Computed values

Q: What does r2SCAN+U give for Sr2CoVO6 (space group Fm-3m, #225)?
A: The net spin moment is 0.00 μB/atom.

Q: What does PBEsol give for CaHPO4 (space group P2_1, #4)?
A: The theoretical density is 3.01 g/cm3.
In the lab, CaHPO4 (triclinic, P-1) shows a density of 2.92 g/cm³.

Q: What does r2SCAN give for La2ThPO4 (space group P2/m, #10)?
A: The calculated direct gap Eg^dir is 0.73 eV.

Task: estimate the r2SCAN result for SiC (polytype 4H, dopant Al, dopant concentration 10^18.4/cm³, growth temp. 1850 °C, anion share 1).
Answer: log₁₀ of the free-hole density nh in cm⁻³ 17.75, log10 of the number of compensating elementary charges per cm³ 12.26 and chemical-potential supersaturation -1.45 eV

Q: What does r2SCAN+rVV10, with faces that a learned potential relaxed and DFT didn't give for SrLaAsSe (space group P4/mmm, #123) (face: (0 0 1))?
A: The E_f (5 nm NP, from slabs relaxed by MLIP, not DFT) is -1.893 eV per atom.

Task: estimate the r2SCAN+rVV10 result for Cs2CdS2 (space group I4/mmm, #139).
Answer: theoretical density 3.47 g/cm3, energy above the lowest-energy combination of other phases 170 meV atom⁻¹ and E_coh 2.86 eV per atom

Task: estimate the PBEsol result for the Zr3Si5 contact to 3 × 10²⁰ cm⁻³ doped Si with Sc first and 1/3 Al in atomic plane 2.
Answer: separation work 2.73 J m-2

Task: estimate the r2SCAN+rVV10 result for B2SeS2 (space group I4_1md, #109).
Answer: E_f -0.36 eV per atom

Task: estimate the PBEsol result for Si: silicon with 1 B added and 3 Si removed, in charge state −1, structure 0568e3.
Answer: energy relative to the starting structure -0.85 eV

Task: estimate the HSE06 result for Hf2N2S (space group P-3m1).
Answer: calculated Eg 1.77 eV

Task: estimate the r2SCAN result for TmNiBC (space group P4/nmm).
Answer: theoretical density 8.98 g/cm3, energy above the lowest-energy combination of other phases -62 meV atom⁻¹ and Fermi-level density of states 0.16 per eV per atom

Q: What does r2SCAN give for ReRhPd2Pt (space group P-3m1, #164)?
A: The E_f is -0.08 eV per atom.

Q: What does r2SCAN give for Mg5Cu3Sb5 (space group I-4m2)?
A: The E_f is -0.33 eV per atom.

Q: What does HSE06 give for CsNaO (space group P4/nmm, #129)?
A: The calculated direct gap Eg^dir is 3.10 eV.

Q: What does PBEsol ΔSCF give for matlockite-type SrBrF?
A: The Stokes shift of Ce(III) luminescence is 0.50 eV and the depth of the Ce³⁺ 5d level below the conduction band minimum is 1.45 eV.

Q: What does r2SCAN+U give for Hg2CrO5 (space group P-1)?
A: The net spin moment is 0.00 μB/atom.